Computed values

Crystal	Space group	System	Method	Remark	Result
ferroelectric LiNbO3	R3c	Cu on Nb's site	HSE06 hybrid DFT	this charge state isn't settled	shortest Cu–O separation, defect charge +4 1.81 angstrom; off-center displacement of Cu (charge state +4) 0.88 angstrom
oxygen vacancy in amorphous In–Ga–Sn–O (In:Ga:Sn = 4:1:1)	-	averaged over sites	r2SCAN meta-GGA	a learned potential made the glass; not checked against measurements; the RPA puts such levels lower in energy; leaves out sites that trap nothing, so probably too deep for the whole film; some of its traps are shallow in r2SCAN, and may ionise in a larger cell	trap depth Ec − Et (+2/0) -0.67 eV; depth of the ε(+2/0) transition level below the CBM, after any downhill hop at each charge -0.94 eV; +2/0 thermodynamic charge-state transition level below the conduction band minimum, one site for both charges -0.42 eV
the gas-phase dissociative electron attachment e⁻ + GeCl4(NH3) → GeCl3(NH3)⁻ (as loosely held pieces) + Cl	-	-	CCSD(T)//ωB97X-D3(BJ)	not checked against measurements	thermodynamic threshold energy at 0 K -0.18 eV
TaCl5 adsorbed on the Al-terminated Al3Ta(110) surface pre-covered by 17.2 H nm⁻²	-	periodic surface cell of 1.4 square nanometres	rev-vdW-DF2	this method missed its lab check on clean surfaces; the surface itself rearranges; it may split as it lands; the search may have missed a lower arrangement of the layer; may include a further rebuilding of the surface	adsorption energy, with more negative values meaning stronger binding -1.58 eV
the gas-phase ligand exchange Ru(EtCp)(dmpd) + AlCl3 → Ru(EtCp)Cl + Al(dmpd)Cl2	-	dmpd: 2,4-dimethylpentadienyl	transition-state theory with Eckart tunneling on r2SCAN-D4//ωB97X-D3(BJ)	not checked against measurements; in ωB97M-V at 300 °C it's limited by the products' separation, so only an upper bound; overstated, as the saddle lies below the reactants; the pair may be trapped as a complex	log₁₀ of the second-order rate constant (cm³ molecule⁻¹ s⁻¹) in the infinite-pressure limit at 100 °C -29.6; log₁₀ of the second-order rate constant (cm³ molecule⁻¹ s⁻¹) in the infinite-pressure limit at 200 °C -25.0; log₁₀ of the second-order rate constant (cm³ molecule⁻¹ s⁻¹) in the infinite-pressure limit at 300 °C -21.9; log₁₀ of the second-order rate constant (cm³ molecule⁻¹ s⁻¹) in the infinite-pressure limit at 400 °C -19.8
amorphous Ga-Zn oxide (Ga:Zn = 1:1)	-	O atom (neighbours Ga at 1.79 Å (which has 4 O), Ga at 1.81 Å (5 O), Zn at 2.03 Å (4 O)), defect-free, quenched sample 3, 1 eV broadening, energy scale calibrated to ZnO's measured peak	LAK with a full core hole on r2SCAN geometries	such values missed their lab check; a learned potential made the glass	O K-edge absorption threshold (taken at a cross-section of 0.25 Mb) 532.46 eV; O K-edge XAS centroid (528–548 eV) 539.15 eV; O K-edge XAS peak position (1st of 2 peaks) 537.6 eV; position of the 2nd of 2 oxygen K-edge absorption peaks 542.2 eV
4H-SiC	#186	boron-scandium pair (BC–ScSi), charge-state-specific ground-state geometry	HSE06 hybrid DFT	the pair may not be bound; its two charges lie on unlike sites or axes; not checked against measurements	trap level Et − Ev (-1/-2) 2.42 eV; pressure coefficient of the (-1/-2) charge transition level with respect to the valence band edge 7 meV/GPa; pressure coefficient of the (-1/-2) transition level relative to the conduction band, as depth below the CBM -5 meV/GPa
AlTi2C	#194	vanadium diffusion by exchange with a vacancy, initial configuration V on Al site plus V(Al), ground-state pair has V shifted to the Ti site	RPBE on r2SCAN geometries	the same calculation in r2SCAN missed its lab check; an upper bound	Q at fixed vacancy concentration 0.81 eV
pristine Au(111)	-	ordered monolayer of the phosphonic acid C12H24F3O3P (R-PO(OH)2 → RPO3H* + ½ H2, R = 12,12,12-trifluorododecyl)	BEEF-vdW on rev-vdW-DF2 geometries	this kind of calculation missed its lab check; without the herringbone reconstruction	surface density that minimises the energy per adsorbed molecule (3.43, 3.92 and 4.58 compared) 3.43 molecules/nm²
hexagonal GaN	-	manganese-sulfur pair (MnGa–SN), charge +1, spin 2, about Cs symmetry, nucleus: Mn with 3 N at 1.90 to 1.97 Å and 1 S at 2.34 Å, part of the defect and with the most spin	PBEsol on HSE06 geometries	-	spin-up minus spin-down electron count in the atom's Voronoi cell 3.480 electrons
monoclinic ZrO2	-	chlorine-fluorine pair (Cl_O–F_i), charge +1, spin 1/2, on the O site with 3 Zr at a mean 2.09 Å, about C1 symmetry, nucleus: O with 3 Zr at 2.18 to 2.37 Å and 1 Cl at 2.21 Å, with the most spin	r2SCAN on HSE06 geometries	this charge is never the stable one; in a test radical the isotropic part was over 25% off the all-electron value	¹⁷O hyperfine coupling (Axx + Ayy + Azz)/3 -89.6 MHz; axial component of the ¹⁷O hyperfine tensor, (A∥ − A_iso)/2 -101 MHz
zinc blende InP	#216	beryllium-magnesium pair (BeIn–MgIn), net charge 0 e	r2SCAN meta-GGA	such values missed their lab check, which had only other elements; one k-point can split like atoms by about 0.3 eV	initial-state In 3d core-level binding-energy shift relative to the perfect crystal, averaged over 2 atoms 5.3 Å from the defect center -0.09 eV; initial-state In 3d core-level binding-energy shift relative to the perfect crystal, averaged over 2 atoms 5.4 Å from the defect center -0.03 eV; In 3d binding energy shift relative to defect-free bulk in the initial-state approximation (single atom 6.2 Å from the defect centre) -0.05 eV; In 3d binding energy shift relative to defect-free bulk in the initial-state approximation (single atom 6.6 Å from the defect centre) 0.75 eV
orthorhombic (Pca2_1) Hf0.5Zr0.5O2(001) ferroelectric capacitor with O-terminated IrO2(100) electrodes at zero bias	-	6 cation planes thick, ordered alloy, rutile IrO2 strained to fit the film, abrupt single-domain model, polarization counted from cubic fluorite, polarity named as it started, at the interface that the polarization points away from	r2SCAN+rVV10	not checked against measurements; the film distorted out of its phase; the film reconstructed here	areal density of contacts between oxygen in the film and iridium in the electrode 7.6 per nm²; length of the shortest contact between oxygen in the film and iridium in the electrode 1.89 angstrom; avg. contact length, film O to electrode Ir 1.97 angstrom; areal density of contacts between hafnium in the film and oxygen in the electrode 6.3 per nm²; length of the shortest contact between hafnium in the film and oxygen in the electrode 2.12 angstrom; avg. contact length, film Hf to electrode O 2.32 angstrom
1T-PtS2 monolayer, free-standing, with adjacent upper-face and lower-face S vacancies at minimum separation and one Re atom	-	-	RPBE on r2SCAN+rVV10 geometries	not checked against measurements; may not be converged; the empty opening is metastable; a trap on the path costs more to leave	energy barrier for passing through the monolayer from the landing site 0.52 eV
P-4m2 InAlP2 with 3.4×10²⁰ C atoms/cm³ occupying 3.12% of the In positions	-	ordered alloy, charge-neutral dopants repeated periodically, cell at the pristine-host r2SCAN lattice, dopant site symmetry m (Cs), spin-orbit omitted	TASK on r2SCAN geometries	not checked against measurements; another form is close in energy, and other methods may prefer it	calculated mean energy of the lowest minority-channel dopant-induced gap band relative to the valence-band maximum 1.63 eV; calculated bottom of the lowest minority-spin impurity band in the gap, above the valence band edge 1.54 eV; calculated upper edge of the lowest minority-spin in-gap impurity band above the VBM 1.67 eV; occupancy of the lowest minority-spin impurity band in the band gap 0.0 %; share on C of the lowest minority-spin impurity band in the gap 37 %; lowest minority-spin in-gap IB weight on C's neighbors 22 %
aqueous-phase [Cu(C2H4NO2)3]−	-	square pyramidal, doublet, ligand bound by 3 amine N and 2 carboxyl O; ligand, in any protonation state: glycinate	ωB97M-V/SMD//B3LYP-D4 with 12 explicit outer waters	-	Σq_IAO(outer H2O) -0.53 e